Te<sub>3</sub>Br [P-1] by r²SCAN+rVV10 => principal component of the electric field gradient at the bromine site -21.2 ×10²¹ V/m², η of the EFG at Br 0.14, magnitude of the Br quadrupole coupling constant 159 MHz, highest Br NQR frequency 79.5 MHz
Mo3S4 [R-3] by r²SCAN => principal component of the electric field gradient at the molybdenum site -2.61 ×10²¹ V/m², η of the EFG at Mo 0.71, magnitude of the Mo quadrupole coupling constant 1.39 MHz, highest Mo NQR frequency 0.386 MHz
LaFeTeO<sub>6</sub> [P-31c] by r²SCAN+U => principal component of the electric field gradient at the tellurium site 1.33 ×10²¹ V/m², η of the EFG at Te 0.00, principal component of the electric field gradient at the oxygen site 9.52 ×10²¹ V/m², η of the EFG at O 0.45, magnitude of the O quadrupole coupling constant 5.89 MHz, highest O NQR frequency 1.70 MHz
SnNbSe<sub>2</sub> (tin niobium selenide) [P6<sub>3</sub>/mmc] by r²SCAN => principal component of the electric field gradient at the selenium site 4.37 ×10²¹ V/m², η of the EFG at Se 0.00
intermetallic Zr<sub>5</sub>Bi<sub>4</sub> [I4/m] by r²SCAN+rVV10 => principal component of the electric field gradient at the bismuth site -22.4 ×10²¹ V/m², η of the EFG at Bi 0.50, magnitude of the Bi quadrupole coupling constant 228 MHz, highest Bi NQR frequency 37.3 MHz
NbRuP [Pnma] by r²SCAN => principal component of the electric field gradient at the niobium site -5.90 ×10²¹ V/m², η of the EFG at Nb 0.20, magnitude of the Nb quadrupole coupling constant 45.7 MHz, highest Nb NQR frequency 7.59 MHz, principal component of the electric field gradient at the ruthenium site -1.84 ×10²¹ V/m², η of the EFG at Ru 0.40
PuZn2CsBr8 [R-3] by r²SCAN+U => principal component of the electric field gradient at the cesium site 3.73 ×10²¹ V/m², η of the EFG at Cs 0.05, magnitude of the Cs quadrupole coupling constant 0.309 MHz, highest Cs NQR frequency 0.066 MHz, principal component of the electric field gradient at the zinc site -4.26 ×10²¹ V/m², η of the EFG at Zn 0.03
C<sub>4</sub>H<sub>6</sub>CaN<sub>6</sub>O<sub>8</sub>P<sub>2</sub> [P2<sub>1</sub>/c] by r²SCAN+rVV10 => principal component of the electric field gradient at the calcium site -1.99 ×10²¹ V/m², η of the EFG at Ca 0.94, magnitude of the Ca quadrupole coupling constant 1.96 MHz, highest Ca NQR frequency 0.380 MHz, principal component of the electric field gradient at the phosphorus site -5.58 ×10²¹ V/m², η of the EFG at P 0.75
NbN (niobium nitride) [I4<sub>1</sub>md] by r²SCAN => principal component of the electric field gradient at the niobium site -3.87 ×10²¹ V/m², η of the EFG at Nb 0.42, magnitude of the Nb quadrupole coupling constant 30.0 MHz, highest Nb NQR frequency 4.92 MHz, principal component of the electric field gradient at the nitrogen site -1.09 ×10²¹ V/m², η of the EFG at N 0.44
Ba<sub>3</sub>U<sub>2</sub>SnS<sub>9</sub> (barium uranium tin sulfide) [P-3m1] by r²SCAN+rVV10 => principal component of the electric field gradient at the tin site -1.51 ×10²¹ V/m², η of the EFG at Sn 0.00
ScRhAu2 [I4/mmm] by r²SCAN => principal component of the electric field gradient at the scandium site -0.19 ×10²¹ V/m², η of the EFG at Sc 0.00, magnitude of the Sc quadrupole coupling constant 1.03 MHz, highest Sc NQR frequency 0.221 MHz, principal component of the electric field gradient at the rhodium site -14.2 ×10²¹ V/m², η of the EFG at Rh 0.00
Pt5AlP [P4/mmm] by r²SCAN => principal component of the electric field gradient at the aluminum site 0.08 ×10²¹ V/m², η of the EFG at Al 0.00, magnitude of the Al quadrupole coupling constant 0.297 MHz, highest Al NQR frequency 0.089 MHz, principal component of the electric field gradient at the phosphorus site 1.03 ×10²¹ V/m², η of the EFG at P 0.00
BaSrCuO<sub>3</sub> (barium strontium copper oxide) [C2/m] by r²SCAN+U => principal component of the electric field gradient at the barium site -9.63 ×10²¹ V/m², η of the EFG at Ba 0.00, magnitude of the Ba quadrupole coupling constant 55.0 MHz, highest Ba NQR frequency 27.5 MHz, principal component of the electric field gradient at the strontium site -1.10 ×10²¹ V/m², η of the EFG at Sr 0.27
VPS<sub>4</sub> [C2/m] by r²SCAN+rVV10 => principal component of the electric field gradient at the vanadium site 5.38 ×10²¹ V/m², η of the EFG at V 0.66, magnitude of the V quadrupole coupling constant 6.77 MHz, highest V NQR frequency 1.38 MHz, principal component of the electric field gradient at the phosphorus site 1.81 ×10²¹ V/m², η of the EFG at P 0.78
MnGeF<sub>6</sub> [Fm-3m] by r²SCAN+U => principal component of the electric field gradient at the manganese site 0.024 ×10²¹ V/m², η of the EFG at Mn 0.00, magnitude of the Mn quadrupole coupling constant 0.192 MHz, highest Mn NQR frequency 0.058 MHz, principal component of the electric field gradient at the germanium site 0.007 ×10²¹ V/m², η of the EFG at Ge 0.00
Sr<sub>2</sub>PdAu<sub>3</sub>As<sub>4</sub> (strontium palladium gold arsenide) [P-4m2] by r²SCAN => principal component of the electric field gradient at the strontium site -0.48 ×10²¹ V/m², η of the EFG at Sr 0.31, magnitude of the Sr quadrupole coupling constant 3.55 MHz, highest Sr NQR frequency 0.588 MHz